Computed values

Crystal; Symmetry; Case; Functional; Bulk modulus [GPa]
ZnCu2LiSc4; No. 166; -; DFT-PBEsol; 76
NiTiGe; No. 187; -; PET-OMat-S (machine-learned potential); 143
Co2N; Pbcn; -; DFT-PBEsol; 297
Ga2ZnMgBa; No. 22; -; MACE-MPA-0 (machine-learned potential); 36
Sr2YScPd4Zn4; C2/m; -; PET-OMat-S (machine-learned potential); 57
Hf3PO; No. 63; -; DFT (r2SCAN); 181
SnPb6STe6; No. 160; -; PET-OMAD-S (machine-learned potential); 42
Cs2CeI6; Fm-3m; -; DFT-PBEsol; 11
PdCo5; No. 164; -; MACE-MPA-0 (machine-learned potential); 187
IrSeF; P3m1; on the lattice of IrSF; rev-vdW-DF2; 96
Al5Ni2Ta; No. 139; at 6 GPa; DFT (r2SCAN); 178
NiPdK2H6; No. 164; -; DFT-PBEsol; 30
Ga6P4SbAs; No. 21; -; DFT (r2SCAN); 78
NbZr2Sb; No. 40; -; PET-OMAD-S (machine-learned potential); 117
Al3Ga4NAs6; No. 160; -; MACE-MPA-0 (machine-learned potential); 77
Ni3Co5Fe2; No. 12; -; MACE-MPA-0 (machine-learned potential); 183
HfIrIn5; P4/mmm; -; PET-MAD-S 1.6 (machine-learned potential); 88
Ag2Sb2MnSe6; No. 12; on the lattice of Ag2Sb2MnS6; DFT-PBEsol; 94
HfPd2Cu; P4/mmm; -; DFT (r2SCAN); 176
Cd4ZnHgS6; P1; -; Stillinger-Weber (force field); 64
Fe8PtNi; P3m1; -; EAM (force field); 120
Ta4Li3NaO12; No. 204; -; SevenNet-l3i5 (machine-learned potential); 129
SnTiMg4O8; No. 2; -; rigid-ion Morse (force field); 142
Mn2HfSb2; No. 139; -; HSEsol; 53